Simulation summary

double perovskite Cs2AgInF6 (space group Fm-3m) | OFR2 | calculated E$_{gap}$ 2.1 eV
Ba$_{2}$Au$_{2}$Sn (space group Immm, orthorhombic), +3% (100) biaxial strain | HSE06 | calculated E$_{gap}$ 0.0 eV
AlB$_{2}$N$_{3}$ (space group P3m1, trigonal), at a pressure of 1.5 GPa | r2SCAN0 | calculated E$_{gap}$ 5.5 eV
WMoTe4 (space group R3m) | evGW0@r2SCAN | calculated E$_{gap}$ 1.3 eV
ScAuO2 (space group R-3m), +3% biaxial strain in the (0001) plane | MN12-SX | calculated E$_{gap}$ 3.2 eV
alpha-boron (space group R$\bar{3}$m, rhombohedral), uniaxial strain ε = -1.5% along [11$\bar{2}$0] | r2SCAN | calculated E$_{gap}$ 1.4 eV [observed: unstrained B (phase not stated): band gap 1.5 eV (300 K)]
Cu$_{2}$HgGeS$_{2}$Te$_{2}$ (space group Fmm2, orthorhombic), +1.6% (010) biaxial strain | HSE06 (remark: doubtful) | calculated E$_{gap}$ 0.6 eV
Be2Zn4Se4STe (space group P1) | HSE06 | calculated E$_{gap}$ 2.7 eV
BeCd$_{3}$S$_{4}$ (space group I$\bar{4}$2m, tetragonal) | GW (G0W0 from r2SCAN) | calculated E$_{gap}$ 3.0 eV
Mo3Au2 (space group I4/mmm) | WC | calculated E$_{gap}$ 0.0 eV
KNaZn$_{2}$As$_{2}$ (space group P$\bar{3}$m1, trigonal) | LDA | calculated E$_{gap}$ 0.5 eV
Al$_{2}$BAs$_{3}$ (space group P3m1, trigonal), at a pressure of 3 GPa | GLLB-SC | calculated E$_{gap}$ 0.9 eV
Ag$_{5}$Cu (space group P$\bar{3}$m1, trigonal) | HSE06 | calculated E$_{gap}$ 0.0 eV
Sc$_{2}$CrN$_{3}$ (space group I4/mmm, tetragonal), cell parameters taken from Sc$_{2}$TiN$_{3}$ | HSE06 (remark: doubtful) | calculated E$_{gap}$ 0.7 eV
La$_{6}$As$_{3}$PSe$_{2}$ (space group C2, monoclinic) | optB88-vdW | calculated E$_{gap}$ 0.0 eV
LaHfSbO6 (space group P312) | HSE06 | calculated E$_{gap}$ 5.2 eV